{"formula": "AlO₃Y", "sg": "P3m1", "xc": "hybrid DFT (HSE06)", "calculated min. direct gap [eV]": 4.495}